gallium zinc oxide (amorphous, 2 Ga per 1 Zn), O atom (bonded to 3 Ga at 1.85 to 1.96 Å), defect-free, quenched sample 6; r2SCAN with semicore states (remark: such values missed their lab check; a learned potential made the glass); electric quadrupole coupling constant C_Q of the O-17 nucleus: 4.41 MHz
oxygen vacancy (V_O) in the vicinity of the β-Ga2O3(010)/amorphous SiO2 interface, 5.3 Å into the β-Ga2O3 from interface 1, at a site bonded to 3 Ga; hybrid DFT (HSE06) (remark: one site in one model); total spin magnetization in charge state +2: 0.00 Bohr magnetons; shortest Ga···Ga separation across the vacancy, charge state +2: 3.44 Å
gas-phase reaction of MoF5 with CH3CH(CH3)OH to form Mo(CH3CH(CH3)O)F4 by proton transfer and HF elimination; PBE0-D3(BJ)//ωB97X-D3(BJ) (remark: the same calculation in ωB97M-V missed its lab check on activation energies); doublet TS enthalpy relative to isolated reactants (T = 298 K): -31.9 kJ/mol
monoclinic gallium oxide, defect pair of Li substituting for Ga and the H interstitial, charge +1, spin 1, on the Ga site with 4 O at a mean 1.84 Å, about Cs symmetry, nucleus: Ga with 4 O at 1.83 to 1.86 Å, 3.26 Å from the atom with the most spin, mean of 2 alike; hybrid DFT (HSE06) (remark: the isotropic part lacks core polarization); ⁶⁹Ga principal hyperfine coupling constant (smallest in magnitude): -9.24 MHz; ⁶⁹Ga principal hyperfine coupling constant (second largest in magnitude): -10.0 MHz; principal value of A(⁶⁹Ga) with the greatest magnitude: -10.1 MHz
ZrO2:Tm (Pca2₁, 6.25% cation-site substitution, 1.56% of O sites vacant for charge balance), stress-free, one quasi-random Zr30Tm2O63 cell, uniform polarization reversal through the tetragonal structure; r2SCAN+rVV10 (remark: this method missed its lab check; real films switch at far lower fields); forward intrinsic coercive field (maximum-slope estimate from the switching path): 7.6 MV/cm; intrinsic coercive field from the maximum slope of the switching path, backward: 6.2 MV/cm
gallium zinc oxide (amorphous, 1 Ga per 2 Zn), O atom (neighbours Zn at 1.87 Å (which has 4 O), Zn at 1.88 Å (4 O), Zn at 1.93 Å (4 O); 2.84 Å from the defect) at an O vacancy with one H 3.9 Å away (charge -1; as H on metal; the missing O was bonded to 4 Zn; the metals nearest to the vacant site are Zn at 1.6 Å, Zn at 1.8 Å, Zn at 1.9 Å, Zn at 2.1 Å and Zn at 2.9 Å); LAK on r2SCAN geometries (remark: such values missed their lab check; a learned potential made the glass; it may ionize in a larger cell; metals trap two of the electrons, and in HSE06 such forms are almost never as stable as charge +1); electric quadrupole coupling constant C_Q of the O-17 nucleus: 4.08 MHz; electric field gradient asymmetry parameter: 0.62
gaseous Ir(cod), name: (1,5-cyclooctadiene)iridium; G0W0@ωB97X-D3(BJ)//ωB97X-D3(BJ) (remark: not checked against measurements); binding energy of occupied level 1, counted from the highest, with levels of like energy grouped: 5.8 eV; binding energy of occupied level 2, counted from the highest, with levels of like energy grouped: 7.0 eV; binding energy of occupied level 3, counted from the highest, with levels of like energy grouped: 7.3 eV; binding energy of occupied level 4, counted from the highest, with levels of like energy grouped: 7.5 eV; binding energy of occupied level 5, counted from the highest, with levels of like energy grouped: 7.8 eV; binding energy of occupied level 6, counted from the highest, with levels of like energy grouped: 8.1 eV
a 4-atom Sb cluster on bare TiC(100), unreacted with the surface; r2SCAN+rVV10 (remark: this method missed its lab check); total energy difference, heaped or upright configuration minus flat-lying configuration: 1.38 eV